DFT results

TlY$_2$CsSe$_4$ in P$\bar{6}$m2 by r²SCAN -> hole mass (harmonic mean over directions) 0.723 m_e
dimagnesium carbide in Fm$\bar{3}$m, Mg-site Pd (Pd$_{\mathrm{Mg}}$), 3.85% Pd doping by TASK -> net spin moment of the cell 2.001 μB, largest spin moment on one atom 0.406 μB